Calculated properties

r2SCAN gives ordered Au₂SnSe₁.₅S₀.₅Te (space group P1) a formation energy per atom of -0.2 eV per atom.
LDA gives Nb₂Ti₂CN₃ (space group Imm2) (remark: doubtful: it includes the strain energy of another functional's geometry) a formation energy per atom of -1.6 eV per atom.
WC predicts that PdRh₂Ti (space group P4/mmm) has a formation energy per atom of -0.6 eV per atom.
SevenNet-0 (machine-learned potential) predicts that Pt₇CuGe₂ (space group Cm) has a formation energy per atom of -0.2 eV per atom.
r2SCAN predicts that ScZnRhO4 (space group Imma) has a formation energy per atom of -2.2 eV per atom.
r2SCAN predicts that Zn₅Cd₂O₇ (space group R3m) has a formation energy per atom of -1.5 eV per atom.
BEEF-vdW gives Zr2Pd2LiAg (space group Amm2) a formation energy per atom of -0.4 eV per atom.
PBEsol gives GaIn₂Sb₂As (space group P3m1) a formation energy per atom of -0.1 eV per atom.
r2SCAN gives PGaSO₆ (space group P312) a formation energy per atom of -0.9 eV per atom.
PET-OMat-S (machine-learned potential) predicts that W₃Mo₃Nb₂Ta₄ (space group I4/mmm) has a formation energy per atom of -0.1 eV per atom.
r2SCAN gives ZnHg₂PbS₄ (space group I4̄2m) a formation energy per atom of -0.5 eV per atom.
RPA@r²SCAN gives SnAuAs (space group R3m) a formation energy per atom of 0.0 eV per atom.